Formula & Case & Method & d(N–O) at the defect [Å] \\
\hline
rutile GeO2 & N–vacancy defect pair (N_O–V_O), +4 charge state, slightly distorted from Cs to C1 symmetry & HSE06 at r²SCAN's lattice & 1.296 \\